First-principles data

When RbScMnF6 (Imma) is calculated with r²SCAN, the calculated band gap on the k-point mesh, which may exceed the true gap (0 if below 0.1 eV) is 3.13 eV.
When YScInN3 (P3m1) ((11-20) in-plane biaxial strain of -1.6%) is calculated with revPBE, the calculated band gap is 1.16 eV.
When cubic CsPbF3 (Pm-3m) (at 2 GPa) is calculated with HSE06@PBE, the calculated band gap is 3.73 eV.
When cuprous oxide (Pn-3m) (ε_[001] = +1.5%, uniaxial) is calculated with LDA+U, the wavenumber of the lowest-lying optical phonon at the Brillouin zone centre (negative if imaginary) is 61.53 cm^-1.
When In3Se2S (Cm) is calculated with PBE+D4 (remark: doubtful: it includes the strain energy of another functional's geometry), the formation energy from the elements is -0.54 eV atom⁻¹.
We ran GGA-PBEsol on HfZrNb2O8 (Amm2) (remark: doubtful: the average over energy may be far from the value at the Fermi level itself, and can even change the other way) and found that its DOS near EF (about ±0.4 eV) is 0.572 states/eV per atom.
When L10 FePt (P4/mmm) (+1.5% biaxial strain in the (001) plane) is calculated with GGA-PBEsol, the wavenumber of the lowest-lying optical phonon at the Brillouin zone centre (negative if imaginary) is 167.2 cm^-1.
We ran GGA-PBE on Ti3Ta3C4N2 (P4mm) and found that its average volume per atom is 10.6 Å³ per atom.
When InRuSn4 (I4/mcm) is calculated with GGA-PBE, the average volume per atom is 24.0 Å³ per atom.
We ran GGA-PBEsol on HfVO4 (P4/mmm) (external pressure of 12 GPa) and found that its average volume per atom is 9.3 Å³ per atom.
When ordered Zr0.25Ti1.75N (Cm) is calculated with r²SCAN, the DOS near EF (about ±0.4 eV) is 0.463 states/eV per atom.
We ran GGA-PBE on TiWNbCo9 (P4mm) and found that its formation energy from the elements is -0.18 eV atom⁻¹.